[r²SCAN] Nb₃TiS₆ in Pmma, (100) surface plane, slab: large: r2SCAN Ead(OH) = -2.37 eV
[r²SCAN] ordered NiGe₀.₅Si₀.₅ in P2₁/m (remark: −0.46 eV on another face): r2SCAN Ead(OH) = -1.47 eV
[r²SCAN] Sc5Se6S2 in P21, (001) surface: r2SCAN Ead(OH) = -0.54 eV
[r²SCAN] AlTcTi₂ in Cmcm, (110) surface plane: r2SCAN Ead(OH) = -1.97 eV, Cl adsorption energy (r2SCAN) = -2.21 eV, ΔE(Cl*) − ΔE(OH*) computed with r2SCAN = -0.24 eV